Calculated properties

r2SCAN+rVV10 gives a slab model of the orthorhombic Pca21 ZrO$_2$ (111) surface (free-standing, 5 cation layers) (polar axis c, 1×2 cell, with 3 × (OH⁻ added on the positive face and H⁺ added on the negative face) per 92 Å² cell) (remark: not checked against measurements) a mean cation Bader charge in cation layer 1 (counted from the polarization's positive face) of 2.65 e, a mean cation Bader charge in cation layer 2 (counted from the polarization's positive face) of 2.68 e, a mean cation Bader charge in cation layer 3 (counted from the polarization's positive face) of 2.68 e, a mean cation Bader charge in cation layer 4 (counted from the polarization's positive face) of 2.68 e and a mean cation Bader charge in cation layer 5 (counted from the polarization's positive face) of 2.65 e.